When C3Se2Cl4 (space group P21/m) is calculated with r²SCAN+rVV10, the mean atomic volume is 21.1 Å³/atom.

When Tl2InUI6 (space group R3) is calculated with r²SCAN+U, the mean atomic volume is 48.5 Å³/atom.

When monoclinic NaMnI<sub>3</sub> (space group P2<sub>1</sub>/m, no. 11) is calculated with r²SCAN+U+rVV10, the mean atomic volume is 33.9 Å³/atom.

When tetragonal Ir<sub>2</sub>AgZn<sub>9</sub> (space group P4/mmm, no. 123) is calculated with r²SCAN, the mean atomic volume is 14.0 Å³/atom.

We ran r²SCAN on triclinic Sr<sub>5</sub>Al<sub>10</sub>Si<sub>14</sub>O<sub>48</sub> (space group P1, no. 1) and found that its mean atomic volume is 13.6 Å³/atom.

We ran r²SCAN+rVV10 on monoclinic C<sub>14</sub>H<sub>10</sub>Cu<sub>2</sub>N<sub>6</sub>O (space group Pc, no. 7) and found that its mean atomic volume is 11.5 Å³/atom.

We ran r²SCAN on CaY2S3 (space group Immm) and found that its mean atomic volume is 21.5 Å³/atom.

We ran r²SCAN on orthorhombic SrCuH<sub>3</sub> (space group Cmc2<sub>1</sub>, no. 36) and found that its mean atomic volume is 12.3 Å³/atom.